Within RPBE ΔSCF on r²SCAN+rVV10 geometries, a surface Ru atom (bonded to 6 Al and 4 Ru, and to Ru of the adsorbate; 0.1 Å above the adsorbate-free surface's top heavy atom) beside intact adsorbed RuCp2 on bare (110) face of RuAl (coverage 1.00 per nm²) (remark: its lab check passed, but had no case like this; partly dissociated, with a bond stretched by over 18%; at best metastable, as a reacted form is lower) is found to have a Ru 3d5/2 BE shift from the substrate signal of -0.13 eV. A Ru atom (in O3Ru; bonded to 3 O, and to Al of the surface) of reacted RuO4 (split into O3Ru (on Al) and O (on Al)) on uncovered (111) face of aluminum (coverage 0.91 per nm²) was studied in PBEsol ΔSCF on r²SCAN+rVV10 geometries (remark: not checked against measurements; other products may be lower; less sure for a transition metal in a compound), where its XPS chemical shift of Ru 3d5/2 vs. Ru bonded to 4 O in RuO₄(g) (adsorbate-free surface work function added) equals -10.38 eV. Within r²SCAN ΔSCF on r²SCAN+rVV10 geometries, a Ru atom (in a molecule with no bond to the surface; bonded to 7 C) of intact adsorbed tricarbonyl(2,3-dimethylbutadiene)ruthenium on hydroxylated α-Al2O3(0001), with 15.3 bridging OH per nm² (coverage 0.73 per nm²) (remark: not checked against measurements; less sure for a transition metal in a compound) is found to have a core-level Ru 3d5/2 binding-energy shift (relative to Ru bonded to 7 C in gaseous Ru(dmbd)(CO)3) of -1.28 eV, an initial-state part of the Ru 3d5/2 shift (relative to Ru bonded to 7 C in gaseous Ru(dmbd)(CO)3) of -0.60 eV and a final-state (screening) part of the Ru 3d5/2 shift (relative to Ru bonded to 7 C in gaseous Ru(dmbd)(CO)3) of -0.68 eV.